Compound & Space group & System & Theory & Remark & Highest-frequency Γ mode without LO–TO splitting [cm⁻¹] \\
\hline
ordered W0.5Mo0.5SSe & P-6m2 & (0001) in-plane biaxial strain of +1%, no out-of-plane cell relaxation & PET-OMAD-S+D3(BJ) (machine-learned potential) & without LO-TO splitting & 445 \\
cubic perovskite YAlO3 & Pm-3m & at 5 GPa & DFT-PBE & without LO-TO splitting & 793 \\